{"compound": "SiO2 on Si(001) (model 2)", "system": "Si atom (bonded to 4 Si at 2.34 to 2.39 Å; 2.3 Å from the defect's centre; 1.5 Å into the Si from the interface) at an O vacancy with added H (charge +1; 1.3 Å into the Si from the interface) in a stack", "method": "HSE06 ΔSCF", "remark": "atoms' shifts narrowly missed their lab check; one small model of the interface; the frozen core made Si's shifts 12% too large in test molecules", "core-level Si 2p binding-energy shift (relative to the same atom without the defect) [eV]": -0.17}